crystal & case & functional & remark & ¹H Fermi contact hyperfine coupling [MHz] & A$_{min}$(¹H) (hyperfine principal value of smallest magnitude) [MHz] & middle eigenvalue of the ¹H hyperfine matrix (ordered by magnitude) [MHz] & ¹H HFCC (largest-magnitude principal component) [MHz] \\
\hline
amorphous In-Ga-Zn oxide (In:Ga:Zn = 2:1:2) & H atom (neighbours Zn at 1.79 Å (which has 3 O), In at 1.96 Å (4 O), In at 2.42 Å (5 O); nearest O at 2.84 and 2.85 Å) at an O vacancy holding two H (charge +1; as two H on metals; the missing O was bonded to 3 In and 1 Zn; nearest metals In at 2.0 Å, Zn at 2.1 Å, In at 2.3 Å, In at 2.5 Å and Zn at 3.6 Å) & HSE06 on r²SCAN geometries & a learned potential made the glass; the structure isn't a minimum in HSE06; this form is never the stable one in HSE06 & 85.1 & 82.4 & 82.9 & 89.9 \\
amorphous Ga-Zn oxide (Ga:Zn = 5:1) & H atom (neighbours Ga at 2.04 Å (which has 4 O), Ga at 2.14 Å (4 O); nearest O at 2.00 and 2.09 Å) with the most spin in its sphere at interstitial H (charge 0; as H on metal; nearest metals Ga at 2.0 Å, Ga at 2.1 Å, Ga at 2.3 Å, Ga at 2.5 Å and Ga at 3.0 Å) & HSE06 on r²SCAN geometries & a learned potential made the glass; this form is never the stable one in HSE06 & 1126 & 1118 & 1125 & 1133 \\
amorphous In-Ga-Zn-O (In:Ga:Zn = 1:2:1) & H atom (neighbours Zn at 1.69 Å (which has 4 O); nearest O at 2.30 and 2.34 Å) with the most spin in its sphere at interstitial H (charge 0; as H on metal; nearest metals Zn at 1.7 Å, Zn at 2.6 Å, Ga at 2.9 Å, Ga at 3.2 Å and Zn at 3.3 Å) & LAK on r²SCAN geometries & a learned potential made the glass; the structure isn't a minimum in HSE06; this form is never the stable one in HSE06 & 940 & 935 & 941 & 944 \\
In-Zn-O in the amorphous phase (In:Zn at. ratio 1:3) & H atom (neighbours Zn at 1.74 Å (which has 5 O), Zn at 1.84 Å (4 O); nearest O at 2.30 and 2.35 Å) with the most spin in its sphere at interstitial H (charge 0; as H on metal; nearest metals Zn at 1.7 Å, Zn at 1.8 Å, Zn at 2.8 Å, Zn at 2.9 Å and In at 2.9 Å) & LAK on r²SCAN geometries & a learned potential made the glass; the structure isn't a minimum in HSE06; this form is never the stable one in HSE06 & 754 & 752 & 754 & 757 \\
amorphous InGaZnO4 (cooled at 3 K/ps) & H atom (neighbours Zn at 1.64 Å (which has 3 O), In at 2.17 Å (5 O); nearest O at 2.58 and 2.75 Å) at an O vacancy holding one H (charge 0; as H on metal; the missing O was bonded to 2 In, 1 Ga and 1 Zn; nearest metals Zn at 1.9 Å, Ga at 1.9 Å, In at 2.0 Å, In at 2.4 Å and Zn at 3.2 Å) & HSE06 on r²SCAN geometries & not checked against measurements; a learned potential made the glass; it may ionize in a larger cell; this form is never the stable one in HSE06 & 184 & 180 & 183 & 190 \\
amorphous In-Ga-Zn-O (In:Ga:Zn = 1:3:6) & H atom (neighbours In at 1.76 Å (which has 4 O), Zn at 1.91 Å (4 O); nearest O at 2.34 and 2.77 Å) at an O vacancy holding one H (charge 0; as H on metal; the missing O was bonded to 1 In and 2 Zn; nearest metals Zn at 1.8 Å, In at 2.2 Å, Zn at 2.5 Å, Zn at 2.8 Å and Zn at 3.0 Å) & LAK on r²SCAN geometries & not checked against measurements; a learned potential made the glass; it may ionize in a larger cell; this form is never the stable one in HSE06 & 8.4 & 6.8 & 7.4 & 10.8 \\
amorphous In-Ga-Zn-O (In:Ga:Zn = 4:1:1) & H atom (neighbours Zn at 1.81 Å (which has 4 O); nearest O at 1.86 and 2.51 Å) with the most spin in its sphere at interstitial H (charge 0; as H on metal; nearest metals Zn at 1.8 Å, Zn at 2.3 Å, Zn at 2.3 Å, Ga at 2.3 Å and Ga at 2.5 Å) & LAK on r²SCAN geometries & a learned potential made the glass; the structure isn't a minimum in HSE06; this form is never the stable one in HSE06 & 915 & 913 & 914 & 918 \\
In-Zn-O in the amorphous phase (In:Zn at. ratio 1:1) & H atom (neighbours Zn at 1.82 Å (which has 4 O), Zn at 1.82 Å (4 O); nearest O at 2.35 and 2.65 Å) at interstitial H (charge 0; as H on metal; nearest metals Zn at 1.8 Å, Zn at 1.8 Å, Zn at 2.9 Å, Zn at 3.1 Å and In at 3.6 Å) & DFT (r2SCAN) & a learned potential made the glass; this form is never the stable one in HSE06 & 723 & 722 & 723 & 725 \\